DFT results

a-Si3N4 with 4.3 NH2/nm² and 4.3 NH/nm², etch step (*N)SiF3 + HF(g) + HF(g) → *NH + HF(g) + SiF4(g) (HF breaking the last Si-N back bond, with a second HF as the proton's relay; once the site has reacted with 2 HF), surface Si with pre-reaction bonds to F of 1.57, 1.58 and 1.59 Å and to N of 1.68 Å, of which the 1.68 Å one breaks, lateral cell area 1.16 nm² / RPBE//r²SCAN+rVV10 (remark: not checked against measurements; a proton is already shared or passed in the adsorbed state; one patch of a glass that a learned potential made; one site of one small amorphous model; the reference surface relaxed to a lower form; the surface is metastable, as it has a lower form) / combined adsorption energy E_ads of both molecules in the pre-reaction complex (negative if favourable) -1.00 eV